* O absorbed interstitially just under the Si-terminated (112) surface of WSi2 (tetragonal), the most weakly bound atom of an adsorbed layer of 4.8 O atoms/nm² (4 per cell), with the others left on the surface, most stable site up to 2.15 Å deep: rev-vdW-DF2 shortest O–W distance 2.23 angstrom